Computed values

| compound | space group | case | theory | remark | result |
|---|---|---|---|---|---|
| SiC (silicon carbide) | P6_3mc, No. 186 | C primary knock-on atom (PKA), 4H stacking, 192-atom box at 0 K, single recoil event with 32.6 eV transferred to an atom bound to 4 silicon atoms on one of the crystallographically distinct sites, knock-on direction tilted about 3° from [10-10] and 59° from aiming at a bonded neighbour, with the Si atom 3.5 Å ahead lying 0.7 Å off the recoil line | r2SCAN molecular dynamics | - | potential energy over the perfect crystal's (at 2.46 fs) 2.68 eV; potential energy over the perfect crystal's (at 3.45 fs) 4.44 eV; potential energy over the perfect crystal's (at 4.99 fs) 6.97 eV; potential energy over the perfect crystal's (at 7.16 fs) 10.12 eV; potential energy over the perfect crystal's (at 10.71 fs) 14.74 eV; potential energy over the perfect crystal's (at 16.41 fs) 19.04 eV |
| amorphous In-Zn oxide (In:Zn = 5:1) | - | In atom (bonded to 5 O; 3.18 Å from the defect) at interstitial H (charge -1; as H on metal; nearest metals In at 1.9 Å, In at 1.9 Å, In at 3.2 Å, In at 3.2 Å and In at 3.5 Å) | r²SCAN | such values missed their lab check, which had only other elements; a learned potential made the glass; usually not the lowest form at this charge; includes a lasting rearrangement of the glass | quadrupole coupling C_Q of ¹¹⁵In 193 MHz; field-gradient asymmetry η 0.69 |
| Mn monomer on Zn(0001) | - | - | transition-state theory on RPBE with r2SCAN+rVV10's prefactor | the same calculation in r2SCAN+rVV10 missed its lab check on barriers; the search for paths was incomplete; a saddle lies slightly off the traced path; functionals disagree on its spin; the prefactor is assumed, and may be tenfold off | rate per path of exchange with a surface atom (25 °C) 11000 s⁻¹; rate per path of exchange with a surface atom (100 °C) 460000 s⁻¹; rate per path of exchange with a surface atom (250 °C) 3.5e+07 s⁻¹; rate per path of exchange with a surface atom (400 °C) 3.8e+08 s⁻¹ |
| interstitial oxygen near the HfSiO4/Si(001) heterointerface | - | d = 0.5 Å into Si, interface 2, lower Si (001)/HfSiO4, q = +2: bonded to 3 Si, q = -2: bonded to 2 Si | HSE | one site in one model; its rebonding leaves an atom further out short of a bond | net spin moment (charge state -1) 1 μB; length of the O atom's shortest bond, to Si (charge state -1) 1.697 Å; intrinsic atomic orbital (IAO) charge of the O atom (charge state -1) -0.94 e; largest Hirshfeld spin of one atom, on Si (charge state -1) 0.22 μB |
| amorphous InZnO_x (In/Zn = 1/1) | - | O atom (bonded to 3 In and 1 Zn; 2.62 Å from the defect) at an O vacancy with one H 2.0 Å away (charge -1; as H on metal; the missing O was bonded to 3 In and 1 Zn; the metals nearest to the vacant site are Zn at 1.5 Å, In at 2.0 Å, In at 2.3 Å, In at 2.8 Å and In at 3.0 Å) | HSE06 on r2SCAN geometries | such values missed their lab check; a learned potential made the glass; it may ionize in a larger cell; metals trap two of the electrons, and in HSE06 such forms are almost never as stable as charge +1 | quadrupole coupling C_Q of ¹⁷O -2.57 MHz |
| H2O adsorbed on Ru/Si-terminated CsCl-type RuSi(110) precovered with 14.4 Si per nm² | - | 0.97 nm² cell | rev-vdW-DF2 | - | longest O-H bond length within the adsorbate 0.98 Å |
| Zn-Se bond breaking by HF(aq) in ZnSe modeled as a Zn(OH)(H2O)2-SeH cluster | - | 3 extra explicit H2O, [etchant] = 1 M, incoming ligand coordinates to the metal first | ωB97M-V/C-PCM//B3LYP-D4 | this method missed its lab check; includes the metal's uptake of water; the metal may hold too few waters | Gibbs energy of the reactant complex relative to the separated reactants (25 °C) -40.9 kJ/mol; Gibbs energy of the first transition state relative to the separated reactants (Zn-F forms, 25 °C) -22.1 kJ/mol; Gibbs energy of the intermediate relative to the separated reactants (with the bond whole and a new group other than water on the metal, 25 °C) -49.4 kJ/mol; Gibbs energy of the second transition state relative to the separated reactants (Zn-Se breaks, 25 °C) 14.2 kJ/mol; Gibbs energy of the product complex relative to the separated reactants (25 °C) -5.0 kJ/mol |
| amorphous oxide with a metal composition of In:Ga:Zn = 3:1:2 | - | In atom (bonded to 6 O; 3.62 Å from the defect) at an O vacancy (charge 0; the missing O was bonded to 3 In and 1 Ga; nearest metals In at 1.5 Å, Ga at 1.8 Å, In at 2.3 Å, In at 2.4 Å and Zn at 3.0 Å) | LAK on r2SCAN geometries | such values missed their lab check, which had only other elements; a learned potential made the glass; it may ionize in a larger cell | quadrupole coupling C_Q of ¹¹⁵In 225 MHz |
| Ti substituting for Si at the coincidence interface of tetragonal WSi2(110) with Si-terminated 3C-SiC(111) | - | one solute atom per 0.71 nm², matched at 4:9 surface cells, rotated by 0.2°, SiC strained by -1.7% and -2.5% | r²SCAN | not checked against measurements; an idealized interface, with no sites tried inside the SiC | free-surface segregation energy from a substitutional site in bulk WSi2 (negative if bound) (solute on the WSi2 fracture surface) -1.74 eV |
| cubic gallium phosphide | - | ruthenium at the gallium position, charge -1, spin 1, about C3v symmetry, nucleus: Ru with 4 P at 2.27 to 2.32 Å, part of the defect and with the most spin | HSE | transition-metal guests' couplings missed their lab check; the ground state is unsure; the orbital term is left out, and may be large | isotropic ¹⁰¹Ru hyperfine coupling a 36.6 MHz; axial ¹⁰¹Ru hyperfine coupling b (A∥ = a + 2b) 17.8 MHz |
| amorphous GaZnO_x (Ga/Zn = 1/5) | - | Zn atom (bonded to 4 O at 1.92 to 2.06 Å), undefected host, quenched structure no. 5 | HSE06 on r2SCAN geometries | such values missed their lab check; a learned potential made the glass; the sign means little, as η is near 1 | quadrupole coupling C_Q of ⁶⁷Zn -27.0 MHz |
| initially bare Ta(110), after adsorbing 3.3 Cl per nm² | - | 0.92 nm² cell | r2SCAN+rVV10 | this method missed its lab check on level shifts | work function 4.44 eV; change in work function from the unmodified surface -0.50 eV |
| Mo3Si (trimolybdenum silicide) | Pm-3n, No. 223 | Cr3Si prototype, [110] tensile loading, all other stresses zero | GGA-PBEsol | - | true tensile stress (at 1% tensile strain) 3.20 GPa; true tensile stress (at 2.5% tensile strain) 7.66 GPa; true tensile stress (at 5% tensile strain) 14.3 GPa; true tensile stress (at 7.5% tensile strain) 19.9 GPa; true tensile stress (at 10% tensile strain) 24.2 GPa; true tensile stress (at 12.5% tensile strain) 27.2 GPa |
| penetration of atomic nitrogen into the scandium-terminated (010) surface of ScSi | - | axes c < a < b, the most weakly bound atom of an adsorbed layer of 5.2 N atoms/nm² (3 per cell), with the others left on the surface, from its most stable site up to 2.15 Å deep to that 2.15 to 4.3 Å deep | BEEF-vdW on rescaled rev-vdW-DF2 geometries | not checked against measurements; not the effective barrier, as the route passes a lower minimum that would trap the atom | energy of the saddle point relative to the starting site (without zero-point energy) 0.61 eV |
| a-SiOₓ (x = 1.75, Si40O70 model) | - | reaction Si-Si + NH3 → Si-NH2 + H-Si of one molecule with one Si-Si bond, at one 2.37 Å bond selected for low transition-state energy, attacked Si coordinated by 2 O and 2 Si, leaving Si by 3 O and 1 Si, its other bonds at 103°, 112° and 117° to the breaking bond | transition-state theory on r2SCAN+rVV10 | not checked against measurements; the glass is a bond-switching model; other bonds change too; no tunnelling or back reaction | log10 of the prefactor in s⁻¹ (including the zero-point term, 900 °C) 13.7 |
| silicon-I | - | substitutional gallium complexed with the iron interstitial, spin magnetic moments of 4 and 3 μB in charge states +1 and 0, respectively | r²SCAN | such values missed their lab check | emission width at 0 K (electron capture at charge +1) 0.09 eV |